First-principles data

Task: estimate the ωB97M-V//ωB97X-D3(BJ) result for the gas-phase ligand-exchange reaction ReF₆ + SiH₂I₂ → ReF₅I + SiH₂FI (remark: not checked against measurements; strong spin-orbit coupling is left out).
Answer: enthalpy of activation at 298 K (doublet pathway, from separated reactants) 99.4 kJ/mol

Task: estimate the PBE0-D3(BJ)//ωB97X-D3(BJ) result for the gas-phase reaction CoCp2 + C6H5OH → Co(OC6H5)Cp + CpH (second reactant: a molecular model of a phenolic hydroxyl; surface modeled: an oxidised carbon mask, or a resist) (remark: not checked against measurements; the saddle lies below the separated products).
Answer: quartet-path enthalpy barrier at 298 K measured from the separated reactants 45.3 kJ/mol

Task: estimate the ωB97M-V//ωB97X-D3(BJ) result for the gas-phase abstraction Cu(dmap)_2 + OH → Cu(CH₃N(CH₃)CH₂C(CH₃)O)(dmap) + H₂O, dmap = 1-dimethylamino-2-propoxide (dmap: 1-dimethylamino-2-propoxide) (remark: this method missed its lab check on activation energies; spin-contaminated).
Answer: activation enthalpy ΔH‡ at 298 K for the singlet pathway from isolated reactants -36.1 kJ/mol

Q: What does CCSD(T)//ωB97X-D3(BJ) give for the gas-phase ligand-exchange reaction HfH₂(CH₃O)₂ + AlH₃ → HfH₃(CH₃O) + AlH₂(CH₃O) (remark: not checked against measurements; the saddle lies below the separated products; its basis overbinds saddles with such heavy atoms, so the barrier is probably too low)?
A: The activation enthalpy ΔH‡ at 298 K for the singlet pathway from isolated reactants is -63.7 kJ/mol.